According to r2SCAN, Sn<sub>4</sub>InPd<sub>3</sub>Ba<sub>2</sub> [P-4m2, no. 115] has a L* of 77, a color coordinate a* of 2, a CIELAB b* (+ yellow, − blue) of 9 and a C* (CIELAB color) of 9.
According to r2SCAN, Sc2Pd4GeSi [Amm2] has a L* of 76, a color coordinate a* of 0.00, a CIELAB b* (+ yellow, − blue) of 2 and a C* (CIELAB color) of 2.
At the r2SCAN level, AlAg<sub>2</sub>Ca<sub>2</sub> [C2/m, no. 12] shows a L* of 86, a color coordinate a* of 1, a CIELAB b* (+ yellow, − blue) of 1 and a C* (CIELAB color) of 2.
According to r2SCAN, W<sub>4</sub>ScY [F-43m, no. 216] has a L* of 83, a color coordinate a* of -4, a CIELAB b* (+ yellow, − blue) of 1 and a C* (CIELAB color) of 4.